Computed values

Q: What does G0W0 from r²SCAN, before the exciton give for orthorhombic BaSi₆ON₈ [Imm2, no. 44]?
A: The calculated E_g (G0W0, no excitonic correction) is 6.43 eV.

Q: What does G0W0 from r²SCAN, before the exciton give for rhombohedral Sr₂LuSbO₆ [R3̄, no. 148]?
A: The calculated E_g (G0W0, no excitonic correction) is 6.19 eV.

Q: What does G0W0 from r²SCAN, before the exciton give for triclinic CaBeSiO₄ [P1̄, no. 2]?
A: The calculated E_g (G0W0, no excitonic correction) is 8.68 eV.

Q: What does G0W0 from r²SCAN, before the exciton give for hexagonal Rb₂Se [P6̄2m, no. 189]?
A: The calculated E_g (G0W0, no excitonic correction) is 3.43 eV.

Q: What does G0W0 from r²SCAN, before the exciton give for cubic NaBa₂TcH₆ [Fm3̄m, no. 225]?
A: The calculated E_g (G0W0, no excitonic correction) is 2.18 eV.

Task: estimate the G0W0 from r²SCAN, before the exciton result for t-Na₃PS₄.
Answer: calculated E_g (G0W0, no excitonic correction) 4.48 eV

Task: estimate the G0W0 from r²SCAN, before the exciton result for Ca2SiB2O7 [C2/c].
Answer: calculated E_g (G0W0, no excitonic correction) 8.30 eV

Task: estimate the G0W0 from r²SCAN, before the exciton result for trigonal Bi₂Sn₂Se₂S₃ [P3̄m1, no. 164].
Answer: calculated E_g (G0W0, no excitonic correction) 0.62 eV

Task: estimate the G0W0 from r²SCAN, before the exciton result for tetragonal Cs₂SrCaBr₆ [I4/m, no. 87].
Answer: calculated E_g (G0W0, no excitonic correction) 7.34 eV

Task: estimate the G0W0 from r²SCAN, before the exciton result for monoclinic K₂Ta₃Cl₉ [C2/m, no. 12].
Answer: calculated E_g (G0W0, no excitonic correction) 2.79 eV

Task: estimate the G0W0 from r²SCAN, before the exciton result for CaWO4 [I41/a].
Answer: calculated E_g (G0W0, no excitonic correction) 6.57 eV

Q: What does G0W0 from r²SCAN, before the exciton give for tetragonal Rb₂AgInBr₆ [I4/m, no. 87]?
A: The calculated E_g (G0W0, no excitonic correction) is 2.27 eV.